Calculated properties

We ran r2SCAN on Hf15OsGe16 (space group Cm) (no spin) and found that its volumetric mass density is 11.60 g/cc, its cohesive energy per atom is 5.76 eV per atom and its DOS(EF) is 0.372 per eV per atom.
We ran r2SCAN on Zn2Cs3F7 (space group I4/mmm) and found that its volumetric mass density is 5.32 g/cc, its formation energy ΔEcp relative to the most competing phases is 23 meV atom⁻¹ and its cohesive energy per atom is 3.73 eV per atom.
We ran r2SCAN on Al3Ir (space group P63/mmc) and found that its volumetric mass density is 7.42 g/cc, its formation energy ΔEcp relative to the most competing phases is -15 meV atom⁻¹, its cohesive energy per atom is 5.22 eV per atom and its DOS(EF) is 0.22 per eV per atom.
We ran PBEsol on La5Ge3 (space group P63/mcm) and found that its volumetric mass density is 6.50 g/cc, its formation energy ΔEcp relative to the most competing phases is 44 meV atom⁻¹ and its DOS(EF) is 1.36 per eV per atom.
We ran r2SCAN on GaRuMg2 (space group P63/mmc) and found that its volumetric mass density is 5.22 g/cc, its formation energy ΔEcp relative to the most competing phases is 21 meV atom⁻¹, its cohesive energy per atom is 3.35 eV per atom and its DOS(EF) is 0.47 per eV per atom.
We ran r2SCAN+rVV10 on TaMn2Se6 (space group C2/m) and found that its volumetric mass density is 6.41 g/cc, its formation energy ΔEcp relative to the most competing phases is 24 meV atom⁻¹, its cohesive energy per atom is 4.23 eV per atom and its DOS(EF) is 0.35 per eV per atom.
When SnCdN2 (space group Pmc21) is calculated with r2SCAN, the volumetric mass density is 6.91 g/cc, the formation energy ΔEcp relative to the most competing phases is 137 meV atom⁻¹ and the cohesive energy per atom is 3.35 eV per atom.
We ran r2SCAN+rVV10 on In2Se5 (space group C2/m) and found that its volumetric mass density is 5.35 g/cc and its cohesive energy per atom is 3.12 eV per atom.
We ran r2SCAN+rVV10 on BiNaF6 (space group R-3) and found that its volumetric mass density is 4.88 g/cc, its formation energy ΔEcp relative to the most competing phases is -69 meV atom⁻¹ and its cohesive energy per atom is 3.49 eV per atom.
We ran r2SCAN on GaAl2N3 (space group Cm) and found that its volumetric mass density is 4.27 g/cc, its formation energy ΔEcp relative to the most competing phases is 6 meV atom⁻¹ and its cohesive energy per atom is 5.36 eV per atom.
When IrMo3Ta4 (space group Im-3m) is calculated with PBEsol, the volumetric mass density is 15.47 g/cc, the formation energy ΔEcp relative to the most competing phases is -1 meV atom⁻¹ and the DOS(EF) is 0.77 per eV per atom.
When WSr3O6 (space group P21/c) is calculated with r2SCAN, the volumetric mass density is 6.11 g/cc, the formation energy ΔEcp relative to the most competing phases is 6 meV atom⁻¹ and the cohesive energy per atom is 6.03 eV per atom.